Simulation summary

HSE06 on r²SCAN geometries predicts that an In atom (neighbours O at 2.07, 2.11, 2.15, 2.15 and 2.29 Å; H at 2.01 Å; nearest metal Ga at 3.00 Å; 2.01 Å from the defect) at an O vacancy holding one H (charge 0; as H on metal; the missing O was bonded to 2 In, 1 Ga and 1 Zn; nearest metals Zn at 1.6 Å, In at 2.1 Å, In at 2.7 Å, Ga at 3.2 Å and Zn at 3.5 Å) in InGaZnO₄ (amorphous, low density, 5.53 g/cm³) (remark: a learned potential made the glass; this form is never the stable one in HSE06) has an integrated s spin density within the atom's PAW sphere of 0.011 electrons, a p component of the local spin magnetization in the PAW sphere of 0.014 electrons and an atomic d spin population ρ_d within the PAW radius of 0.009 electrons.